Calculated properties

Task: estimate the r2SCAN+rVV10//rev-vdW-DF2 result for TaI₃ on the Al-terminated (110) surface of Al₃Ta (remark: the same calculation in rev-vdW-DF2 missed its lab check).
Answer: adsorption energy ΔE_ads (exothermic negative) -4.48 eV and E_form (ref. Ta(s), HI(g), H₂(g)) -4.41 eV

Task: estimate the r2SCAN-D4//ωB97X-D3(BJ) result for dissociative ionization of gaseous SrS by electron impact to give Sr + S⁺ + 2 e⁻ (remark: not checked against measurements).
Answer: 0 K thermochemical limit for the reaction 14.38 eV

Q: What does HSE06 give for Lu/Ta co-substituted Hf₀.₅Zr₀.₅O₂ (monoclinic, P21/c) with cation fractions of 6.25% and 6.25%, respectively (no applied stress, one SQS realization with cell contents Hf₁₄Zr₁₄Lu₂Ta₂O₆₄)?
A: The average low-frequency dielectric constant at constant strain is 18.5, the lowest principal static κ at fixed strain is 15.4, the intermediate principal value of the clamped static dielectric tensor is 19.1 and the largest principal static dielectric constant at fixed strain is 20.9.

Task: estimate the PBEsol + Landauer transport result for the Pd3Si-terminated Fe2P-type Pd2Si(0001) / 2.8 O atoms per nm² / Pd3Si2-terminated Fe2P-type Pd2Si(0001) junction (listed from the bottom up, close-packed rows parallel, the two leads aligned) (remark: the same calculation in r2SCAN missed its lab check on sharp joins of pure metals; an idealized interface; a lower structure may exist).
Answer: specific resistance 2.00 fΩ m², mean electron reflection probability 48.7 % and Landauer conductance per unit cross-sectional area 0.2427 ×10¹⁵ S/m²

Q: What does harmonic transition-state theory on RPBE//rev-vdW-DF2 give for the bond scission of adsorbed CH₃NH that gives CH₂NH* and H* on molybdenum (111)?
A: The log10 of the forward rate constant in s⁻¹ at 200 °C is 5.6, the log10 of the forward rate constant in s⁻¹ at 300 °C is 6.8, the log10 of the forward rate constant in s⁻¹ at 400 °C is 7.7 and the log10(k_rev/s⁻¹) at 300 °C, per site at unit coverages is 5.4.

Q: What does rev-vdW-DF2//r2SCAN+rVV10 give for the etch step (*Ge)2(*GeH)GeH + CF3(g) → (*Ge)2(*GeH)Ge• + CHF3(g) (CF3• taking H) on (2×1) Ge(100) with one hydrogen atom chemisorbed on each atom of the surface dimers (in-plane cell area of 1.28 nm²) (remark: r2SCAN+rVV10 missed its lab check on barriers; no saddle was found; semilocal DFT tends to lower or remove radicals' barriers)?
A: The max(E_later − E_earlier) over all pairs of states on the reaction pathway, desorption included is 0.16 eV.

Task: estimate the r2SCAN with a full core hole result for an O atom (neighbours Ga at 1.89 Å (which has 4 O), Zn at 1.98 Å (4 O), In at 2.03 Å (4 O)) in amorphous In-Ga-Zn oxide (In:Ga:Zn = 1:1:2) (defect-free, quenched sample 4, 1 eV broadening, energy scale calibrated to ZnO's measured peak) (remark: such values missed their lab check; a learned potential made the glass).
Answer: photon energy at which the O K-edge absorption cross section first reaches 0.25 Mb 531.29 eV, center of mass of the O K-edge XAS spectrum between 528 and 548 eV 538.49 eV, energy position of peak 1 of 2 in the O K-edge X-ray absorption near-edge structure 535.4 eV and O K-edge absorption peak energy (2nd of 2 peaks) 546.7 eV

Q: What does r2SCAN-D4/SMD//B3LYP-D4 give for the aqueous cleavage of the Si-N bond of SiF3-NHSiH3 (a cluster model of silicon nitride) by water (helped by ethylenediamine) (3 further explicit waters, etchant at 1 mol/L, associative path) (remark: this method missed its lab check)?
A: The relative Gibbs energy of the pre-reactive complex (25 °C, separated reactants as zero) is 19.7 kJ mol⁻¹, the relative free energy ΔG of the adduct IM1 at 25 °C (separated reactants taken as zero) is -12.7 kJ mol⁻¹, the ΔG(separated reactants → TS2) at 25 °C with 2 H transfers in TS2 is -17.6 kJ mol⁻¹, the ΔG of the second intermediate vs. separated reactants (adduct, 25 °C) is -58.3 kJ mol⁻¹, the free energy of the H-transfer transition state TS3 relative to the isolated reactants at 25 °C is -17.0 kJ mol⁻¹ and the relative free energy ΔG of the adduct INT3 at 25 °C with the separated reactants as reference is -27.4 kJ mol⁻¹.

Q: What does r2SCAN-D4/SMD//B3LYP-D4 with no outer waters and a literature proton hydration energy give for the aqueous half-reaction [Cu(NH3)(H2O)4]²⁺ + e⁻ ⇌ [Cu(NH3)(H2O)2]⁺ + 2 H2O (remark: the same calculation in ωB97M-V/SMD missed its lab check; the method's mean absolute error on like measurements is 0.26 V)?
A: The standard reduction potential vs. SHE is 0.45 V.

Q: What does harmonic transition-state theory on rev-vdW-DF2 give for the elementary step OSiO* → SiO* + O* on the Ru/Si-terminated (110) surface of RuSi in the CsCl structure type (remark: this method missed its lab check on barriers; the surface itself rearranges; a pose that displaces a surface atom is lower)?
A: The log10 of the forward rate constant in s⁻¹ at 200 °C is 1.4, the log10 of the forward rate constant in s⁻¹ at 300 °C is 3.5 and the log10 of the forward rate constant in s⁻¹ at 400 °C is 4.9.

Task: estimate the HSE06-D3(BJ)//r2SCAN+rVV10 result for H2 adsorbed on AlN(0001), with NH2 on three in four of the top Al atoms and NH3 on the rest, carrying the product of N-H* + Ru(EtCp)2 → N-Ru(EtCp)* + EtCpH (supercell area of 1.00 nm²) (remark: not checked against measurements; the polar slab has an unscreened field; the precursor's own reaction is doubtful; the reference surface relaxed to a lower form).
Answer: molecular ΔE_ads (negative for binding) -0.09 eV

Task: estimate the rev-vdW-DF2 result for a single Sb-for-Cu substitution in the uppermost atomic plane of Cu(100).
Answer: height of the antimony atom over the uppermost atoms of the pristine surface 0.65 Å, off-site displacement of Sb 0.65 Å, shortest Sb–Cu distance 2.66 Å, Bader charge on Sb 0.05 e and maximum host-atom displacement Δr_max 0.07 Å